Calculations on LaMn$_2$Ag$_3$ intermetallic (P6/mmm, hexagonal) with r2SCAN yield a density of states within about 0.2 eV of the Fermi level of 0.596 states/eV per atom, a spin polarisation near the Fermi level of -19.29 % and a largest spin moment on one atom of 3.974 μB.

Calculations on B2 AlIr (Pm$\bar{3}$m, cubic) with PBE yield a density of states within about 0.2 eV of the Fermi level of 0.248 states/eV per atom, a shear modulus (Hill average) of 91.50 GPa, a Young's modulus (Hill average) of 242.6 GPa, an elastic constant C11 of 306.7 GPa, an elastic constant C12 of 194.2 GPa and an elastic constant C44 of 126.8 GPa.